Compound & System & Theory & Remark & Arrhenius parameter Ea of molecular desorption at 250 °C [eV] & lg(k_des/s⁻¹), molecular desorption, T = 150 °C & lg(k_des/s⁻¹), molecular desorption, T = 250 °C & lg(k_des/s⁻¹), molecular desorption, T = 350 °C \\
\hline
amorphous SiO₂ with 4.1 OH/nm² & HfCl4 adsorbed on a full inhibitor layer of methanesulfonic acid (bound by MeSO3H + OH* → CH3SO3* + H2O; 3.4 per nm²), less one molecule per cell,, A = 1.45 nm² per cell & transition-state theory on ωB97M-V//r²SCAN+rVV10 & not checked against measurements; one patch of a glass that a learned potential made; the slab has a lower form; with estimated vibrations & 1.41 & 1.1 & 4.3 & 6.5 \\